{"compound": "K2PdMg2Cl8", "space_group": "C2/m", "method": "DFT (r2SCAN)", "remark": "doubtful", "hole mass (harmonic mean over directions) [m_e]": 4.162}
{"compound": "Sr4Se3", "space_group": "R-3m", "method": "hybrid DFT (HSE06)", "remark": "without LO-TO splitting", "highest zone-center phonon [cm⁻¹]": 179}